Computed values

Calculations on BiZnTiLa2AsO2 [I212121, orthorhombic] with r2SCAN+D3(BJ) (remark: doubtful: it includes the strain energy of another functional's geometry) yield an energy of mixing from La2TiZnAs2O2 and La2TiZnBi2O2 in the P-4m2 structure of 19.05 meV/atom.